Computed values

hybrid DFT (HSE06) run on ZnLi2GeSe4 in #121 finished: computed VBM–CBM gap = 2.3 eV; vs lab value: ZnLi2GeSe4 (monoclinic, Pc): band gap = 1.86 eV
hybrid DFT (HSE06) run on C6H12N2O4Sn in #15 finished: computed VBM–CBM gap = 5.1 eV